According to LDA, CoPd<sub>5</sub> (P-6m2) (+1.6% (0001) biaxial strain) has a density of states within about 0.2 eV of the Fermi level of 1.528 states/eV per atom, a spin polarisation near the Fermi level of -34.45 %, a largest spin moment on one atom of 2.010 μB and an orbital moment of the most magnetic element of 0.135 μB. According to SCAN+rVV10, AgCuCl<sub>6</sub> (R-3) (at p = 3 GPa) has a density of states within about 0.2 eV of the Fermi level of 0.803 states/eV per atom. At the vdW-DF3-opt2 level, Nb8Re (I4/mmm) shows a density of states within about 0.2 eV of the Fermi level of 1.112 states/eV per atom. According to LAK, VPd<sub>7</sub> (I4/mmm) (remark: doubtful: the average over energy may be far from the value at the Fermi level itself, and can even change the other way) has a density of states within about 0.2 eV of the Fermi level of 0.823 states/eV per atom. According to r2SCAN+D3(BJ), TaSn<sub>2</sub>SSe<sub>5</sub> (P3m1) has a density of states within about 0.2 eV of the Fermi level of 0.266 states/eV per atom. According to PBEsol+SOC, Cr2Fe (P-3m1) has a density of states within about 0.2 eV of the Fermi level of 1.081 states/eV per atom, a largest spin moment on one atom of 1.728 μB, a largest orbital moment on one atom, in size of 0.037 μB and an energy relative to the Fmmm structure of 52.43 meV/atom. At the TASK level, TiIrSi (P-62m) shows a density of states within about 0.2 eV of the Fermi level of 0.510 states/eV per atom. At the HSE06 level, TiPt<sub>2</sub>Al<sub>5</sub> (I4/mmm) (-1.2% uniaxial deformation along [100]) shows a density of states within about 0.2 eV of the Fermi level of 0.265 states/eV per atom, an energy relative to the unstrained cell of 1.210 meV/atom and a uniaxial stress, positive in tension of -2.126 GPa. According to PBEsol, ZrTa<sub>2</sub>Zn<sub>3</sub> (P4/mmm) has a density of states within about 0.2 eV of the Fermi level of 0.486 states/eV per atom. At the WC level, A15 Nb<sub>3</sub>Al (Pm-3n) shows a density of states within about 0.2 eV of the Fermi level of 1.555 states/eV per atom. At the LDA level, Au<sub>3</sub>Cu<sub>2</sub> (R-3m) shows a density of states within about 0.2 eV of the Fermi level of 0.284 states/eV per atom. At the PBEsol level, RuNb<sub>3</sub> (P2<sub>1</sub>/m) (in the RuMo<sub>3</sub> lattice) shows a density of states within about 0.2 eV of the Fermi level of 1.085 states/eV per atom. At the PBEsol level, Sc<sub>3</sub>HfN<sub>4</sub> (Cmmm) (-3% uniaxial deformation along [001]) shows a density of states within about 0.2 eV of the Fermi level of 0.137 states/eV per atom, an energy relative to the unstrained cell of 14.50 meV/atom and a uniaxial stress, positive in tension of -13.79 GPa. At the PBEsol level, Ti<sub>2</sub>CoAg (I4/mmm) shows a density of states within about 0.2 eV of the Fermi level of 1.153 states/eV per atom, a spin polarisation near the Fermi level of -3.61 % and a largest spin moment on one atom of 0.356 μB. At the r2SCAN level, V<sub>8</sub>Re (I4/mmm) shows a density of states within about 0.2 eV of the Fermi level of 1.268 states/eV per atom. According to HSE06, Al3MoC4 (R-3m) (on the lattice of Ti3MoC4) has a density of states within about 0.2 eV of the Fermi level of 0.285 states/eV per atom. At the HSE06 level, Sc<sub>2</sub>FeCo<sub>3</sub> (R-3m) (+1.6% (0001) biaxial strain) shows a density of states within about 0.2 eV of the Fermi level of 0.342 states/eV per atom, a spin polarisation near the Fermi level of -30.08 % and a largest spin moment on one atom of 2.875 μB. At the vdW-DF2 level, In<sub>2</sub>STe<sub>2</sub> (R-3m) shows a density of states within about 0.2 eV of the Fermi level of 0.461 states/eV per atom. According to PBEsol, Rh<sub>2</sub>Ag (P-3m1) (in the Rh<sub>2</sub>Pd lattice) has a density of states within about 0.2 eV of the Fermi level of 1.112 states/eV per atom and a mean Fermi velocity of 3.880 10⁵ m/s. At the LDA level, Rh<sub>2</sub>B<sub>3</sub> (P6<sub>3</sub>/mmc) shows a density of states within about 0.2 eV of the Fermi level of 0.426 states/eV per atom. According to LDA, Ti<sub>3</sub>Mn<sub>2</sub>Pd (P4/mmm) has a density of states within about 0.2 eV of the Fermi level of 0.467 states/eV per atom. According to PBEsol, Ru3Pt2Ag (Cm) (+0.5% biaxial strain in the (001) plane) has a density of states within about 0.2 eV of the Fermi level of 1.153 states/eV per atom, an energy relative to the unstrained cell of 1.143 meV/atom and a mean in-plane stress, positive in tension of 2.557 GPa. According to PBEsol, RhPtAl<sub>2</sub> (Fm-3m) has a density of states within about 0.2 eV of the Fermi level of 0.646 states/eV per atom and a mean Fermi velocity of 4.852 10⁵ m/s. At the LDA level, IrPt<sub>2</sub>PdSi<sub>4</sub> (Pm) (-1% (010) biaxial strain) shows a density of states within about 0.2 eV of the Fermi level of 0.226 states/eV per atom, an energy relative to the unstrained cell of 1.938 meV/atom and a mean in-plane stress, positive in tension of -2.412 GPa.